Simulation summary

crystal	symmetry	system	functional	remark	result
beta-Y2Si2O7	-	Zn interstitial	r2SCAN, against HSE06's band edges	-	donor ionization energy 2.43 eV; acceptor ionization energy 5.98 eV; depth of the defect's deepest level from the nearer band edge 2.43 eV
LaRu4B4(130)	P42/n	-	DFT-r2SCAN	on (130), with the saddle 0.94 eV below the gas	E_a(H2O(g) dissociative adsorption, r2SCAN) 0.00 eV
Ga2GeSe	I-42d	-	derived from HSE06, and from the study of doping limits (r2SCAN, against HSE06's band edges)	-	energy difference between the n-type and p-type doping limits 0.92 eV
monoclinic NbTe2	C2/m	(20-1) surface	r2SCAN+D4	-	work function Φ 5.0 eV
Co2Ni4Cu	R-3m	-	DFT-r2SCAN	-	compression modulus 211 GPa
Li2MgSi	P-43m	-	DFT-r2SCAN	-	minimum site-exchange energy of two unlike atoms 0.18 eV
Cd4BeTe5	I-4	-	DFT-r2SCAN	-	electronic contribution to the dielectric constant from r2SCAN 7.47
NaLa2Se3	P-3m1	-	r2SCAN+rVV10	-	V/N 28 Å³/atom
Sn2GeO6	P42/mnm	-	r2SCAN+rVV10	-	V/N 11 Å³/atom
Ga32O47S	C2	-	B3LYP	-	heat of formation -1.9 eV per atom
Zr4O(11-26)	R-3	-	the study of adsorption in HSE06 (starting from r2SCAN's structures)	-	hybrid-DFT (HSE06) adsorption energy for *H -1.43 eV
Cu6ZnGe(0001)	P-6m2	-	RPA, on RPBE's structures	relaxed again to a volume 9% larger than its try's	RPA adsorption energy of CO -0.35 eV
CrNbSe5	P21/m	-	r2SCAN+rVV10	the magnetic order is undecided	maximum local magnetic moment 2.81 Bohr magnetons; magnetization 0.22 T; Fermi-level spin polarization magnitude 26 %; min(E_non-FM) − E_FM 1 meV per magnetic atom
Er2RhAl4Ge2	I4/mmm	-	DFT-r2SCAN	-	D_calc 6.81 g/cm3; formation energy with respect to competing phases -40 meV atom⁻¹; DOS(E_F) 0.22 per eV per atom
tetragonal Mn2B(211)	-	-	DFT-r2SCAN	-	r2SCAN energy change on adsorption of H2O without dissociation -0.70 eV
Ag16GaAl15Se8S24	P1	-	r2SCANh	-	calculated E_g 2.9 eV
NdAgGa3	I4mm	-	r2SCAN+rVV10	-	compression modulus 88 GPa
ZnGe3Nb2O9	Cm	-	DFT-r2SCAN	-	V/N 13 Å³/atom
SnGe7	P-43m	(221) surface	r2SCAN+rVV10	-	surface energy γ 1.2 J/m2
Y4Cu2AuSb8(101)	I-42m	-	DFT-r2SCAN	on (101), O next to Y, H to Sb	r2SCAN energy of H2O fragments coadsorbed on neighboring sites -0.64 eV
CrTeCl	Pmmn	-	r2SCAN+rVV10	-	D_calc 4.87 g/cm3; formation energy with respect to competing phases 41 meV atom⁻¹; cohesive energy of the solid 3.44 eV per atom; DOS(E_F) 0.21 per eV per atom
Sr2MnSn2O8	C2/m	-	r2SCAN+U	-	maximum local magnetic moment 2.68 Bohr magnetons; magnetization 0.00 T; min(E_non-FM) − E_FM -5 meV per magnetic atom
Pu2Sn(10-12)	P63/mmc	-	DFT-r2SCAN	-	surface energy γ 1.0 J/m2
Na6ScTa3Si6O24	P1	-	DFT-HSE06	-	calculated E_g 5.5 eV